When VYSrBaO6 [I-4] is calculated with LAK (remark: doubtful), the hole mass (harmonic mean over directions) is 2.061 m_e. When 2H delafossite silver aluminate (+4.5% shear strain between [0001] and [11-20]) is calculated with PBEsol+D3(BJ) (remark: doubtful), the hole mass (harmonic mean over directions) is 5.834 m_e.